First-principles data

ZnInGaO4 (R3m), Ta on Zn's site, ordered model, charge +3, no free-carrier scattering, 1e20 defects/cm³ / PBEsol (partly with r2SCAN force constants) + T-matrix and Boltzmann transport (remark: the same calculation in r2SCAN missed its lab check on dopants that give free carriers; the defect's scattering is probably a little low; the real, disordered material conducts heat much less well) / in-plane (⊥ c) lattice thermal conductivity at 300 K 17.2 W m⁻¹ K⁻¹ / lattice thermal conductivity along the c axis at 300 K 13.2 W m⁻¹ K⁻¹